RuSi in Pm-3m, Cu diffusing by the vacancy mechanism, on Ru's site, paired with a vacancy of Ru; RPBE on r2SCAN geometries (remark: not checked against measurements; an upper bound; activation energies built on it missed their lab check); migration barrier in all three dimensions 3.23 eV; maximum saddle-point energy of the dopant-moving jumps, with the lowest dopant–vacancy pair as zero 1.64 eV
Zr in P63/mmc, Ir migration by the interstitial mechanism; r²SCAN (remark: this method missed its lab check; a lower path may be missing); maximum saddle-point energy along the path, referenced to the guest atom on a substitutional site 1.07 eV
SiCl4(ads) → SiCl3(ads) + Cl(ads) on MoSi2(112) (tetragonal, Si termination, Br precoverage 6.5 nm⁻²), 1.24 nm² cell; RPBE//rev-vdW-DF2 (remark: the layer has a lower arrangement that the search missed; the surface itself rearranges; the layer rearranges into a higher form than its reference, and a lower one may exist; it binds differently on the clean surface); ETS(covered) − ETS(clean), both relative to the gas phase 2.19 eV
Si-doped GaAlAs2 (P-4m2, 6.25% of Al sites substituted, 6.8×10²⁰ cm⁻³), ordered alloy, periodic array of neutral dopants, at the undoped r2SCAN lattice, no spin-orbit coupling; HSE06 on r2SCAN geometries (remark: not checked against measurements); ΔE_VBM (doped minus undoped, host cores aligned) -0.039 eV; spectral weight retained by the valence band edge 99 %; projection of the VBM state onto Si 0.4 %; shift of the conduction band minimum on doping, referenced to the host atomic cores -0.070 eV; fraction of spectral weight preserved at the conduction band edge 94 %; Si-projected weight of the conduction-band edge 1.4 %
an extra Bi atom in amorphous Ti37Al27C36, relaxed from the largest voids, mean over sites; r²SCAN (remark: this method missed its lab check; a learned potential made the glass; other atoms move most in some hops; single hops understate the barrier to diffusion); minimum single-hop barrier 1.36 eV
gaseous PhNMe2, name: N,N-dimethylaniline; binary-encounter-Bethe (BEB) theory on G0W0 levels//ωB97X-D3(BJ) (remark: not checked against measurements); total cross section for ionization by electron impact at 8 eV 0.134 Å²; total cross section for ionization by electron impact at 10 eV 0.802 Å²; total cross section for ionization by electron impact at 12 eV 1.82 Å²; total cross section for ionization by electron impact at 15 eV 4.08 Å²; total cross section for ionization by electron impact at 20 eV 8.91 Å²; total cross section for ionization by electron impact at 30 eV 16.1 Å²
stibnite (Sb2S3), Be substitutional on Sb (Be_Sb), on the 4c site with 6 S neighbours at a mean 2.84 Å; r2SCAN+rVV10; nearest-neighbour Be–S distance, charge state +1 2.09 Å; Be dopant offset from the lattice site at q = +1 0.73 Å; nearest-neighbour Be–S distance, charge state -1 2.03 Å; Be dopant offset from the lattice site at q = -1 1.12 Å
reaction of MoBr4 with SiH2Cl2 to form Mo(SiHCl2)Br3 and HBr in the gas phase; transition-state theory with Eckart tunneling on r2SCAN-D4//ωB97X-D3(BJ) (ωB97X-V for some structures) (remark: not checked against measurements); log10 of the high-pressure-limit rate constant (cm³ molecule⁻¹ s⁻¹) at 100 °C -30.6; log10 of the high-pressure-limit rate constant (cm³ molecule⁻¹ s⁻¹) at 200 °C -27.1; log10 of the high-pressure-limit rate constant (cm³ molecule⁻¹ s⁻¹) at 300 °C -24.8; log10 of the high-pressure-limit rate constant (cm³ molecule⁻¹ s⁻¹) at 400 °C -23.1
(0001)-oriented α-Al2O3 with its surface hydroxylated to 15.3 bridging OH per nm², C atom (in C3H7AlO; bonded to H, O and 2 C) of the adsorbed product of the step O-H* + O-AlMe(OiPr)* → (O)2Al(OiPr)* + CH4 (earlier: AlMe2(OiPr) monomer binds at O-H and loses Me as CH4), coverage 0.73 per nm²; HSE06 ΔSCF on r2SCAN+rVV10 geometries (remark: not checked against measurements; the product may have lower forms); C 1s binding energy shift relative to C bonded to H, O and 2 C in gas-phase AlMe2(OiPr) -1.68 eV
ordered Hf0.5Zr0.5O2 in Pc, C–Y complex (C_O–Y_Hf), polar orthorhombic phase, Hf and Zr in alternate (001) planes, charge +1, at a 3-fold site of O, C1 symmetry; PBEsol at r2SCAN's lattice; ⟨d(C–O)⟩ over 2 O neighbors of the defect C 1.486 Å
N2H4(ads) → NH2NH(ads) + H(ads) on Ru(10-15) with 1.2 nm⁻² of preadsorbed 2,4-dimethylpentadienyl, 1.69 nm² cell, dmpd: 2,4-dimethylpentadienyl; RPBE//rev-vdW-DF2; intrinsic activation energy of the surface step, from the adsorbed reactant 0.71 eV; reverse activation barrier from the separately adsorbed products 1.21 eV
amorphous GaZnO_x (Ga/Zn = 1/5), O atom (bonded to 1 Ga and 3 Zn; 3.12 Å from the defect) at an O vacancy holding two H (charge 0; as two H on metals; the missing O was bonded to 4 Zn; nearest metals Zn at 1.6 Å, Zn at 2.1 Å, Zn at 2.1 Å, Zn at 2.7 Å and Zn at 3.5 Å); r²SCAN (remark: not checked against measurements; a learned potential made the glass; includes a lasting rearrangement of the glass; with the core hole its sign may differ); O 1s binding energy shift without final-state effects, relative to the O average in the defect-free film 0.63 eV; initial-state ΔBE(O 1s) vs. the same atom without the defect 0.24 eV
AlN, Sc–Ti complex (Sc_Al–Ti_Al), charge 0, spin 1/2, about Cs symmetry, nucleus: Al with 4 N at 1.88 to 1.91 Å, 2.98 Å from the atom with the most spin, mean of 2 alike; DD-PBE0 on HSE06 geometries; site spin magnetisation (Voronoi-cell integration) 0.003 electrons
GaAs, Si–vacancy complex (Si_As–v_As), net spin 1 μB at charge +1 and 0 μB at charge 0; r²SCAN (remark: one charge is never the lowest (negative U); one vibration describes it poorly; one charge would lose its carrier to a band; from an extrapolated curve; such barriers missed their lab check, and real ones can be far lower); electron capture barrier from Marcus theory (initial charge state +1) 0.09 eV; Marcus barrier for valence-band hole capture by the 0 charge state 0.20 eV
bare Pt(111) slab, surface Pt atom (bonded to 9 Pt, and to Si of the adsorbate; 0.2 Å above the adsorbate-free surface's top heavy atom; one of 2 alike) beside the adsorbed product of the step SiMe3* → SiMe2* + Me* (earlier: SiMe3(NMe2) dissociates at its bond to NMe2), coverage 0.94 per nm²; r2SCAN+rVV10 (remark: the program warned about the relaxation's electronic state; the product may have lower forms); length of the shortest platinum–platinum bond 2.77 Å; longest Pt-Pt bond distance 2.94 Å; substrate–adsorbate bond distance d(Pt–Si) 2.32 Å
reactant adduct in the vapor-phase protolysis step Hf(CH3O)3F + CH3OH → Hf(CH3O)4 + HF, singlet; ωB97X-D3(BJ); r(H–F) for the bond made in the reaction 3.30 Å; Mayer bond order of the new H–F bond made by the reaction 0.00